Relaxed structures from a DFT study of the gas-phase ligand exchange CoCl2 + AlH(CH3)2 → CoHCl + Al(CH3)2Cl

They can include metastable forms and fragments. Learned potentials proposed many of the starting structures.

The products' complex (1 Al, 2 C, 2 Cl, 1 Co and 7 H atoms, quartet), relaxed in ωB97X-D3(BJ):
13
pbc="F F F"
Co -0.399 2.844 0.549
Cl -1.572 0.942 1.143
Cl 1.354 1.645 -0.366
Al 0.072 -0.23 0.029
C 1.005 -1.319 1.337
H 0.365 -2.14 1.703
H 1.318 -0.728 2.214
H 1.911 -1.778 0.906
C -0.671 -0.79 -1.674
H -1.145 0.048 -2.21
H 0.108 -1.206 -2.335
H -1.438 -1.572 -1.54
H -0.909 4.284 0.243

An intermediate (1 Al, 2 C, 2 Cl, 1 Co and 7 H atoms, quartet), relaxed in ωB97X-D3(BJ):
13
pbc="F F F"
Co -1.674 -1.872 -0.449
Cl -1.767 -0.469 1.358
Cl -2.638 -3.497 -1.44
Al 0.083 0.158 0.115
C -0.308 1.851 -0.755
H -0.281 2.684 -0.032
H -1.305 1.858 -1.225
H 0.431 2.08 -1.541
C 1.684 -0.343 1.093
H 2.582 -0.286 0.455
H 1.852 0.332 1.949
H 1.625 -1.37 1.491
H -0.284 -1.128 -1.019

An intermediate (1 Al, 2 C, 2 Cl, 1 Co and 7 H atoms, quartet), relaxed in ωB97X-D3(BJ):
13
pbc="F F F"
Co 0.088 2.174 0.344
Cl -1.812 1.024 1.138
Cl 1.383 3.769 0.93
Al -0.408 -0.166 -0.202
C 1.226 -0.127 0.91
H 1.643 0.816 1.317
H 1.043 -0.759 1.797
H 2.049 -0.574 0.326
C -1.157 -1.635 -1.207
H -2.072 -1.332 -1.742
H -1.422 -2.475 -0.543
H -0.442 -2.018 -1.955
H -0.118 1.302 -1.113
